[r²SCAN] Sc3Zn2Al2 (C2/m): volume = 18.2 Å³ per atom
[r²SCAN] PdPt2Cu (P4/mmm): absorption of a small sphere in water (400 to 700 nm) = 15 μm²/μm³, absorption of a small sphere in water (700 to 1350 nm) = 2.8 μm²/μm³
[r2SCAN+rVV10] Y6BTe5 (C2/m): absorption of a small sphere in water (400 to 700 nm) = 11 μm²/μm³, absorption of a small sphere in water (700 to 1350 nm) = 12 μm²/μm³
[r2SCAN+rVV10] C12H12HoNaO12 (C222_1): electron mass (along c) = 1.9 m_e, electron mass (along a) = 3.1 m_e
[r²SCAN] BaSrPt2Sn4 (Amm2), tin-119 Mössbauer spectra: mean isomer shift against CaSnO3 or SnO2 = 2.06 mm/s
[r²SCAN] Ti8PdAg3 (P4/mmm) (remark: metallic, and in good metals electrons carry most of the heat): bulk over shear modulus = 2.44, longitudinal sound speed = 5.41 km/s, transverse sound speed = 2.78 km/s, mean sound speed = 3.12 km/s, Debye temperature = 362 K, minimum lattice thermal conductivity = 0.93 W/(m K)
[r2SCAN+U] Ba2CrPuO6 (Fm-3m): field gradient Vzz (Ba) = -0.121 ×10²¹ V/m², field gradient's asymmetry (Ba) = 0.00, quadrupole coupling size (Ba) = 0.693 MHz, highest NQR line (Ba) = 0.346 MHz, field gradient Vzz (Cr) = -0.021 ×10²¹ V/m², field gradient's asymmetry (Cr) = 0.00
[r²SCAN] ZrRhCu2 (I-4m2): plasma frequency = 4.25 eV, rms Fermi velocity = 4.80 ×10⁵ m/s, resistivity times mean free path = 14.0 ×10⁻¹⁶ Ω m², lowest plasma frequency = 4.19 eV, highest plasma frequency = 4.28 eV, resistivity times mean free path along best axis = 14.0 ×10⁻¹⁶ Ω m²
[r²SCAN] Zr2PtP (P2_1/m): electrons per atom (filled shells, Zr 4d) = 3.0, band centre from the Fermi level (filled shells, Zr 4d) = -2.49 eV, electrons per atom (filled shells, Pt 5d) = 8.8, band centre from the Fermi level (filled shells, Pt 5d) = -4.25 eV, electrons per atom (filled shells, P 3p) = 3.8, band centre from the Fermi level (filled shells, P 3p) = -4.24 eV
[r²SCAN] CsK2FeH6 (I4/mmm): electrons per atom (filled shells, Cs 5p) = 6.0, band centre from the valence band top (filled shells, Cs 5p) = -9.98 eV, electrons per atom (filled shells, K 3p) = 6.0, band centre from the valence band top (filled shells, K 3p) = -14.86 eV, electrons per atom (filled shells, Fe 3d) = 6.9, band centre from the valence band top (filled shells, Fe 3d) = -1.43 eV
[r2SCAN+rVV10] Ce2SnBr8 (C2/m): volume = 32.0 Å³ per atom
[r²SCAN] Mg8Ag6In (R-3): colour CIELAB (L*) = 84, colour CIELAB (a*) = 2, colour CIELAB (b*) = 0.00, colour CIELAB (C*) = 2
[r²SCAN] Zr3Ni7As4 (C2/m): mean Bader basin volume (Zr) = 13.3 Å³, mean Bader basin volume (Ni) = 12.2 Å³, mean Bader basin volume (As) = 17.3 Å³
[r²SCAN] Y3ScAs4 (Cmmm): electrons per atom (filled shells, Y 4d) = 1.9, electrons per atom (filled shells, Sc 3d) = 1.7, band centre from the Fermi level (filled shells, Sc 3d) = -2.23 eV, electrons per atom (filled shells, As 4s) = 1.5, band centre from the Fermi level (filled shells, As 4s) = -10.43 eV, electrons per atom (filled shells, As 4p) = 4.0
[r2SCAN shifted to the HSE06 gap] Na2Cu2Si4O11·2H2O (P-1): refractive index at long wavelengths = 1.58, electronic permittivity = 2.49, refractive index at 589 nm = 1.59, birefringence at long wavelengths = 0.062, birefringence at 589 nm = 0.073, Abbe number = 50
[r²SCAN] LiSmSn (P6_3mc): formation energy = -0.77 eV per atom
[HSE] Ru2Br5Cl (Amm2): calculated band gap = 0.90 eV
[r2SCAN shifted to the HSE06 gap] La5Ge3N9 (Aea2): onset of direct absorption at 1 per μm = 3.41 eV, calculated onset above band gap = 0.28 eV, onset of direct absorption at 10 per μm = 3.82 eV, direct absorption at 589 nm = 0.00 per μm, efficiency of an ideal solar cell 0.5 μm thick by direct absorption = 1.7 %
[r²SCAN] Hf4Ta2Zn3C3 (C2/c): electrons per atom (filled shells, Hf 5d) = 3.1, band centre from the Fermi level (filled shells, Hf 5d) = -2.77 eV, electrons per atom (filled shells, Ta 5d) = 4.0, band centre from the Fermi level (filled shells, Ta 5d) = -2.92 eV, electrons per atom (filled shells, Zn 3d) = 9.9, band centre from the Fermi level (filled shells, Zn 3d) = -7.03 eV
[r²SCAN] RuPd8 (I4/mmm): magnetisation = 0.48 T, spin polarisation at Fermi level = -45 %
[r²SCAN] YCu6O8Br (Fm-3m): field gradient Vzz (Y) = 0.95 ×10²¹ V/m², field gradient's asymmetry (Y) = 0.87, field gradient Vzz (Cu) = -6.97 ×10²¹ V/m², field gradient's asymmetry (Cu) = 0.15, quadrupole coupling size (Cu) = 37.1 MHz, highest NQR line (Cu) = 18.6 MHz
[r²SCAN] Na2HPO4 (P21): electron mass (along b) = 0.49 m_e, electron mass (at 3° from a) = 0.51 m_e, electron mass (at 3° from the normal to the ab plane) = 0.54 m_e
[r²SCAN] yttrium disulfide (Pnma): formation energy = -1.98 eV per atom
[r2SCAN+rVV10] Y3MgIn4Te8 (R-3m): unscreened plasma energy of free electrons = 1.78 eV, least unscreened plasma energy over polarisations = 1.73 eV, lowest plasmon = 14.58 eV, sunlight absorbed by an opaque piece = 67 %, daylight through a 10 nm film = 43 %, width of hyperbolic range = 0.00 eV